First-principles data

Compound; Case; Theory; Remark; Result
scission of surface-bound CNH2 into surface-bound NH2 and a carbon adatom on the Al/Ni termination of NiAl(110); -; r²SCAN+rVV10//rev-vdW-DF2; not checked against measurements; surface reaction energy ΔE, each adsorbate in its own cell -0.37 eV
cyclo[CH2CH2CH2CH2CH]_ads → cyclo[CH2CH2CH2CHCH]_ads + H_ads at the rhodium (211) surface; -; optB88-vdW//rev-vdW-DF2; not checked against measurements; surface reaction energy ΔE, each adsorbate in its own cell -0.55 eV
the reaction MoCl5* + H* → MoCl4* + HCl* on Mo(321); -; r²SCAN+rVV10//rev-vdW-DF2; this method puts whole depositions too far uphill; surface reaction energy ΔE, each adsorbate in its own cell 1.73 eV
bare (110) surface of rutile TiO2; etch step HCl(g) → Cl (on 1 Ti) + H (on 1 O) (HCl splitting its H-Cl bond, starting over Ti and O), 1.15 nm² supercell; HSE06-D3(BJ)//r²SCAN+rVV10; "not checked against measurements; sensitive to the slab's thickness"; ΔE from the separated reactants to the product -1.61 eV
step in which adsorbed CH3C(CH)C(CH2)CH2 and adsorbed O react to give adsorbed CH3C(C)C(CH2)CH2 and adsorbed OH on Ru(10-15); -; rev-vdW-DF2; not checked against measurements; surface reaction energy ΔE, each adsorbate in its own cell -0.25 eV
SiHN(CH3)2(ads) → SiN(CH3)2(ads) + H(ads) on hexagonal MoSi2(10-11) (Si termination); -; rev-vdW-DF2; not checked against measurements; surface reaction energy ΔE, each adsorbate in its own cell -0.24 eV
the reaction AlH3Br* → AlH3* + Br* on Al-terminated Al3Ta(110); -; r²SCAN+rVV10//rev-vdW-DF2; this method puts whole depositions too far uphill; surface reaction energy ΔE, each adsorbate in its own cell -0.05 eV
the reaction Ti(N(CH3)2)2* → Ti(N(CH3)2)* + N(CH3)2* on Si-terminated C49-TiSi2(021) (axes a < c < b); -; optB88-vdW//rev-vdW-DF2; this method puts whole depositions too far uphill; surface reaction energy ΔE, each adsorbate in its own cell -0.27 eV
hydrogenated amorphous silicon carbonitride (SiCN:H) with 39% H (modelled as Si36N22C28H54); reaction Si-CH3 + H2O → Si-OH + CH4 of one molecule with one Si-CH3 bond, at one 1.87 Å bond picked for a low transition state, with the attacked Si bonded to 2 N and 2 C, and the leaving C to 3 H and 1 Si at angles of 109°, 110° and 114° to the bond; PBE0-D3(BJ) on r²SCAN+rVV10 geometries; "the same calculation in r2SCAN+rVV10 missed its lab check on reaction energies; the glass is a bond-switching model"; reaction energy (relative to the gas-phase molecule and pristine glass, by-product in the gas phase, negative if exothermic) -1.30 eV
H-covered Si(001)-2×1 with rebonded SB steps; reaction H* + H* → H2(g) (recombinative desorption) at two neighbouring rebonded atoms at a step's foot (Si-H and Ge-H), 4.73 nm² supercell; RPBE//r²SCAN+rVV10; not checked against measurements; "reaction energy including product desorption 1.72 eV; reaction energy to the adsorbed products, before desorption 1.74 eV; desorption energy of the volatile product -0.01 eV"
clean Si(001)-(2×1); reaction BH3(g) → BH2* + H* (dissociative adsorption) at neighbouring atoms of two dimers in one row (bare Si and bare Si), 2.36 nm² supercell; r²SCAN+rVV10; "not checked against measurements; the path was followed in a higher electronic state"; ΔE_rxn from the separated reactants to the product -2.06 eV
the reaction Rh(CH2CHCH2)2* → Rh(CH2CHCH2)(CH2CHCH)* + H* on Si-terminated MnP-type RhSi(011) (axes b < a < c); -; r²SCAN+rVV10//rev-vdW-DF2; this method puts whole depositions too far uphill; surface reaction energy ΔE, each adsorbate in its own cell -0.11 eV
the reaction HCHO* → HCO* + H* on Ni/Si-terminated NiSi(111); -; optB88-vdW//rev-vdW-DF2; not checked against measurements; surface reaction energy ΔE, each adsorbate in its own cell -0.07 eV
reaction Ni(dmap)2* → Ni(CH3N(CH2)CH2CH(CH3)O)(dmap)* + H* on Ni(111); dmap: 1-dimethylamino-2-propoxide; RPBE//rev-vdW-DF2; this method puts whole depositions too far uphill; surface reaction energy ΔE, each adsorbate in its own cell 0.20 eV
the reaction AlH2(Cp)* → AlH2* + (Cp)* on Al-terminated θ-CuAl2(001); -; rev-vdW-DF2; this method puts whole depositions too far uphill; surface reaction energy ΔE, each adsorbate in its own cell -0.16 eV
the reaction C2H5* → CH3CH* + H* on Si-terminated CoSi2(111); -; RPBE//rev-vdW-DF2; not checked against measurements; surface reaction energy ΔE, each adsorbate in its own cell 0.40 eV